Computed values

amorphous Al₂O₃ surface bearing 7.2 OH groups per nm², N,N-dimethylaniline adsorbed, supercell area of 1.11 nm² | r2SCAN+rVV10 (remark: one patch of a glass that a learned potential made; the slab has a lower form) | change in the cell's dipole moment on adsorption (positive if its positive end points outward): 0.41 e Å | zero-point energy correction to the adsorption energy: 0.10 eV | harmonic entropy change of adsorption, ΔS_ads(250 °C, 1 bar): -215 J/(mol K)